Simulation summary

According to PBE, the (110) surface of zinc-blende GaP (F-43m) (15.6 Å film) has an EA of 4.1 eV. Experiment gives it an electron affinity of 3.45 eV (single crystal, (110) face, cleaved surface, approximate preliminary value, photoemission).